Calculated properties

NiZnSe2 in R-3m | GGA-PBE (remark: without LO-TO splitting) | highest phonon wavenumber at q = 0 (without LO–TO splitting) 195 1/cm
WMoSe4, sheet, +4.5% biaxial strain in its plane | revTPSS | electron affinity χ 4.30 eV
cubic NaTaO₃ | r²SCAN (remark: doubtful) | average electron effective mass 0.42 m_e
Pb2TiSnO6 in P4/mmm | SCAN | average electron effective mass 0.30 m_e
ordered Cd₀.₅Zn₀.₅Al₂O₄ in Cm, no. 8 | GGA-PBEsol (remark: doubtful) | directional harmonic mean hole mass ⟨1/mh*⟩⁻¹ 2.626 m_e
Cu2InAlO4 in C2/m, +0.5% biaxial strain in the (010) plane | GGA-PBEsol | strain energy Es 0.579 meV/atom | average in-plane stress (σxx + σyy)/2 (tensile > 0) 1.786 GPa
Nb2AlC MAX phase in P63/mmc | LDA | cell volume per atom 14.1 A^3/atom
cesium zinc sulfide (Cs₂ZnS₂) in Ibam, no. 72 | PBE+D3(BJ) | computed bandgap energy 2.77 eV
lithium tin tungsten oxide (Li₂SnWO₆) in P4/m, no. 83 | GGA-PBEsol (remark: without LO-TO splitting) | highest phonon wavenumber at q = 0 (without LO–TO splitting) 862 1/cm
intermetallic RuNiAl₃ in I4mm, no. 107, +2% biaxial strain in the (110) plane | GGA-PBE | DOS within ~0.2 eV of EF 0.314 states/eV per atom | strain energy Es 9.678 meV/atom | average in-plane stress (σxx + σyy)/2 (tensile > 0) 5.573 GPa
hexagonal ReB₂, +2% uniaxial strain along [1-100] | r²SCAN | lowest zone-center optical phonon frequency (negative if imaginary) 149.2 1/cm
titanium molybdenum nitride (TiMoN₂) in P6̄m2, no. 187, +0.8% biaxial strain in the (0001) plane | GGA-PBE | DOS within ~0.2 eV of EF 0.358 states/eV per atom | ⟨vF⟩ 1.992 10⁵ m/s | strain energy Es 2.802 meV/atom | average in-plane stress (σxx + σyy)/2 (tensile > 0) 5.584 GPa
Ge₂BiSbTe₅ in Cm, no. 8, +2% biaxial strain in the (010) plane | GGA-PBE | longest Te bond length in the first coordination shell 3.623 angstrom | strain perpendicular to the (010) plane -0.185 %
Se in Pm3̄m, no. 221, +1.2% biaxial strain in the (001) plane | LDA | DOS within ~0.2 eV of EF 0.487 states/eV per atom | ⟨vF⟩ 15.91 10⁵ m/s
tantalum platinum sulfide (TaPtS₄) in P2/m, no. 10 | PBE+D3(BJ) | cell volume per atom 19.1 A^3/atom
simple cubic Bi in Pm3̄m, no. 221 | LDA (remark: doubtful) | DOS within ~0.4 eV of EF 0.596 states/eV per atom | total energy with respect to the R3̄m structure 36.17 meV/atom | c-axis Drude plasma frequency 11.49 eV | ab-plane ρ × λ 6.548 10⁻¹⁶ Ω m² | ρ0λ along c 6.717 10⁻¹⁶ Ω m²